At the PBE+rVV10L level, the (11-20) surface of SiC3 (space group R3m) (4.2 Å film) shows a calculated bandgap of 0.5 eV.
According to HSE06@PBE, an isolated sheet of CdI2-type hafnium disulphide (4L) has a calculated bandgap of 2.0 eV. When bulk HfS2 (P-3m1) is measured, the band gap is 1.96 eV (indirect).